Calculated properties

When randomly placed Re atoms on Cu sites in Cu [Fm-3m] (2.9 per 100 lattice sites, atoms at rest, averaged over directions) is calculated with PBEsol + Kubo-Greenwood, the electrical resistivity in the T → 0 limit is 37.6 μΩ cm and the residual resistivity per unit defect concentration is 13 μΩ cm per % of sites.